DFT results

gaseous Lu(OH)3, name: trihydroxolutetium by ωB97X-D3(BJ) → centre-to-ligand Lu–O distance 1.993 Å, O–Lu–O angle 120 deg
gaseous Lu(OEt)3 by PBE0-D3(BJ) → interatomic distance between the central lutetium atom and the oxygen atom of the ligand 1.991 Å, q_IAO of the central Lu 1.37 e, net Bader charge on the Lu center 2.22 e
gaseous LuOCl, name: chlorooxolutetium by ωB97X-D3(BJ) → distance between Lu and O 1.787 Å, distance between Lu and Cl 2.435 Å, Cl-Lu-O bond angle 119 deg
gaseous LuOF, name: fluorooxolutetium by ωB97X-D3(BJ) → distance between Lu and O 1.798 Å, distance between Lu and F 1.991 Å, F-Lu-O bond angle 115 deg